Computed values

We ran r2SCAN+rVV10 on the reaction Ru(EtCp)2 → C14H17Ru* + H* (by C-H scission; Ru(EtCp)2 = bis(ethylcyclopentadienyl)ruthenium) at a full inhibitor layer of methoxytrimethylsilane (bound by SiMe3(OMe) → SiC4H11O* + ½ H2; 2.5 per nm²) on clean Ru(0001) surface (simulation cell cross-section 1.57 nm²) (remark: not checked against measurements) and found that its adsorbed-product state energy with respect to the isolated reactants is -0.41 eV.